Calculated properties

DFT (PBEsol) gives Fe1 W5 (space group P4/mmm, #123) a magnetization M of 0.36 μ_B/atom. r2SCAN meta-GGA predicts that Co8 Pt1 Rh1 (space group P4/m, #83) has a magnetization M of 1.67 μ_B/atom.